Simulation summary

formula; space group; method; onset of direct absorption at 1 per μm [eV]; calculated onset above band gap [eV]; onset of direct absorption at 10 per μm [eV]; direct absorption at 589 nm [per μm]; efficiency of an ideal solar cell 0.5 μm thick by direct absorption [%]
Mg4NiO4(OH)2; P-3m1; r²SCAN+U+rVV10 shifted to the HSE06 gap; 5.53; 0.39; 5.77; 0.00; 0.0
Cl6InNa2Tl; R3; r²SCAN+rVV10 shifted to the HSE06 gap; 4.43; 0.08; 4.50; 0.00; 0.0
O12ScY7; C2/c; r²SCAN shifted to the HSE06 gap; 5.59; 0.05; 6.34; 0.00; 0.0
C6H6CrN4S2; P212121; r²SCAN+rVV10 shifted to the HSE06 gap; 3.52; 0.46; 3.57; 0.00; 1.3